DFT results

Crystal; Case; Method; Remark; Segregation energy from its most stable form, off the lattice sites beside an empty Si site, in bulk TiSi2 (negative if bound) (most stable site) [eV]
C substituting for Si at the coincidence interface of C54 TiSi2(001) with Si-terminated 3C-SiC(111); one solute atom per 0.59 nm², matched at 3:7 surface cells, rotated by 10.7°, SiC strained by 1.6% and 1%, with a the shortest axis and c the longest; RPBE; "not checked against measurements; an idealized interface, with no sites tried inside the SiC; the solute relaxes over 1 Å off that site"; -2.34